Y10Ga3As3 (space group P-62m), Hf_Y (8-fold site), x_Hf = 5%
functional: DFT (r2SCAN)
density of states N(E) averaged over approximately EF ± 0.4 eV: 0.629 states/eV per atom

MgMn2O8 (space group P-3m1)
functional: LDA+U
remark: doubtful
directionally averaged hole effective mass (harmonic mean): 2.515 mₑ

LaGa2SiGe (space group P3m1)
functional: BEEF-vdW
remark: doubtful: it includes the strain energy of another functional's geometry
mixing energy relative to LaGa2Ge2 and LaGa2Si2 in the P-3m1 structure: 0.667 meV per atom

PuOBr (1 0 0) (space group P4/nmm), 8.1 Å thick
functional: DFT (r2SCAN)
remark: doubtful
theoretical band gap: 0.0 eV

US2O9 (space group P-1), N_O (site 2 of 9), x_N = 5.56%
functional: N12-SX
theoretical occupied-unoccupied gap: 3.016 eV
net spin magnetic moment per cell: 1 μ_B
largest atomic spin magnetic moment: 0.534 μ_B

PtGeS (1 1 0) (space group Pca21), 8.3 Å thick
functional: DFT (r2SCAN)
work function φ: 5.3 eV

Be6NiZn (space group R-3m)
functional: PET-OMat-S (machine-learned potential)
remark: without LO-TO splitting
maximum zone-center phonon frequency (no LO-TO splitting): 581 cm^-1

V3Ru (space group Cmcm)
functional: HSE03
theoretical band gap: 0.0 eV